{"formula": "TaFe2", "sg": "P63/mmc", "case": "(10-11) surface, ending in Ta over TaFe", "xc": "DFT-r2SCAN", "E_vac − E_F [eV]": 4.06}
{"formula": "V6CoGa", "sg": "Pm-3", "case": "(110) surface, ending in half a plane of CoGa over 2 V", "xc": "DFT-r2SCAN", "E_vac − E_F [eV]": 4.34}